[r2SCAN] La8Ga2Sb in C2/m: resistivity times mean free path along worst axis = 33.3 ×10⁻¹⁶ Ω m²
[r2SCAN] In1 Mg1 Pd4 Sc2 in P4/mmm: mean Bader basin volume (Sc) = 10.5 Å³, mean Bader basin volume (Mg) = 5.7 Å³, mean Bader basin volume (Pd) = 23.2 Å³, mean Bader basin volume (In) = 17.7 Å³